Simulation summary

Compound  Case  Theory  Remark  Result
amorphous In-Ga-Zn oxide (In:Ga:Zn = 1:4:1)  metal with a share of the trapped electrons at an O vacancy (charge 0)  r²SCAN  such values missed their lab check; a learned potential made the glass; some sites include a lasting rearrangement of the glass  absolute ⁷¹Ga C_Q (mean of 13 sites where that metal is Ga) 18.8 MHz; lowest gallium-71 quadrupolar coupling magnitude C_Q across 13 sites where the atom is gallium 8.8 MHz; greatest absolute value of e²qQ/h (C_Q) for ⁷¹Ga among 13 such sites occupied by gallium 32.0 MHz; 1σ spread of the ⁷¹Ga NQCC (C_Q, absolute value) across 13 Ga-occupied sites 7.6 MHz; size of the quadrupole coupling C_Q of ⁷¹Ga (mean over the 9 sites where it's bonded to 3 O) 21.3 MHz; size of the quadrupole coupling C_Q of ⁷¹Ga (mean over the 4 sites where it's bonded to 4 O) 13.1 MHz
HCl attack on a Si(OH)2F-OSiH3 cluster representing SiO2 with Si–O bond rupture in aqueous medium  3 additional explicit water molecules, 1 M preassociated etchant, direct pathway without adduct formation  r²SCAN-D4/SMD//B3LYP-D4  this method missed its lab check  Gibbs free energy of activation ΔG‡ at 25 °C for the greatest climb from the reactants or any previously reached minimum 92.6 kJ mol⁻¹; common logarithm of the transition-state theory (TST) rate per bond per second with 1 molar pre-associated etchant at 25 °C -3.4